First-principles data

SevenNet-l3i5 (machine-learned potential) run on LiCu8 (I4/mmm) finished: elastic stiffness c44 = 62.58 GPa, Poisson's ratio (Voigt–Reuss–Hill average) = 0.360, longitudinal sound speed in the polycrystalline material = 4.847 km/s, vt (polycrystal) = 2.268 km/s, Debye temperature ΘD from the average sound velocity = 333.4 K
DFT-r2SCAN run on Au6PdTi (C2/m) finished: unit-cell edge length a = 8.990 angstrom, unit cell dimension b = 4.092 angstrom, unit-cell edge length c = 8.312 angstrom, ρ = 16.40 g/cm^3, mean nearest-neighbour distance = 2.837 angstrom, β (conventional cell) = 117.8 deg